{"compound": "CoNiAl₂", "space_group": "I4/mmm", "method": "PET-OMat-S (machine-learned potential)", "bulk modulus B [GPa]": 162}
{"compound": "PdSeS", "space_group": "Pca2₁", "system": "(100) face, 8.5 Å film", "method": "DFT-PBEsol", "IP [eV]": 5.2}
{"compound": "Ruddlesden–Popper Li₂SrNb₂O₇", "space_group": "Cmcm", "method": "DFT-HSE06", "theoretical max. energy gap near E_F [eV]": 3.115, "theoretical HOMO-LUMO gap [eV]": 3.115}
{"compound": "CaMoO₄", "space_group": "I4₁/a", "system": "(001) face, 11.1 Å film", "method": "DFT-PBE", "IP [eV]": 7.3}
{"compound": "SnGeSe₂", "space_group": "Pmc2₁", "system": "2D sheet, 1 layer", "method": "optB88-vdW", "remark": "doubtful", "CBM depth below vacuum [eV]": 3.9}
{"compound": "monoclinic AlNbO₄", "system": "(100) face, 17.5 Å film", "method": "r2SCAN+SOC", "remark": "doubtful: it includes the strain energy of another functional's geometry", "surface formation energy [J m-2]": 1.6}
{"compound": "Ga₂Al₃", "space_group": "C2/m", "system": "indium substituting for gallium (In_{Ga}), 1 in 12", "method": "r2SCAN+D3(BJ)-ATM", "remark": "doubtful", "DOS within ~0.4 eV of E_F [states/eV per atom]": 0.337}
{"compound": "Al₃Ga₃As₄Sb₂", "space_group": "Cm", "method": "DFT-r2SCAN", "unit-cell edge length a [Å]": 7.144, "lattice parameter b [Å]": 12.37, "c-axis lattice parameter [Å]": 7.143, "crystal density [g cm⁻³]": 4.649, "mean nearest-neighbour (NN) spacing [Å]": 2.488, "lattice angle β of the conventional cell [degrees]": 109.5}
{"compound": "SrCaF₄", "space_group": "R3̄m", "method": "PET-MAD-S 1.6 (machine-learned potential)", "formation energy [eV atom⁻¹]": -4.3}
{"compound": "WSeTe", "space_group": "P6₃mc", "system": "2D sheet, 2 layers", "method": "rev-vdW-DF2", "theoretical energy band gap [eV]": 0.8}
{"compound": "WMo₃S₈", "space_group": "Cm", "method": "r2SCAN+rVV10", "conduction-band effective mass [m_0]": 0.73}
{"compound": "HfSnO₄", "space_group": "I4₁md", "system": "neutral vacancy on the oxygen sublattice (V_{O}) (next to 2 Hf and 1 Sn), 24-atom cell, from the pure elements", "method": "DFT (LDA)", "remark": "doubtful: it includes the strain energy of another functional's geometry", "defect formation enthalpy ΔH_f [eV]": 4.8}
{"compound": "GeSi₂N₄", "space_group": "P2₁/m", "system": "(100) face, 13.5 Å film", "method": "SCAN", "IP [eV]": 7.1}
{"compound": "InGa₂Bi₃", "space_group": "P3m1", "method": "DFT-r2SCAN", "DOS within ~0.4 eV of E_F [states/eV per atom]": 0.129}
{"compound": "Li₆SbBi", "space_group": "R3̄m", "system": "magnesium substituting for lithium (Mg_{Li}) (next to 1 Bi, 10 Li and 3 Sb), under -0.5% of biaxial strain in the (0001) plane ({111} on the underlying cubic axes), 1 in 24", "method": "DFT-HSE06", "theoretical max. energy gap near E_F [eV]": 0.738, "theoretical HOMO-LUMO gap [eV]": 0.000}
{"compound": "TaWSe₄", "space_group": "P3̄m1", "method": "r2SCAN+rVV10", "DOS within ~0.4 eV of E_F [states/eV per atom]": 0.340}